Calculated properties

r2SCAN run on BiOsSe [P21/c], (11-1) surface finished: surface energy γ = 1.01 J m⁻²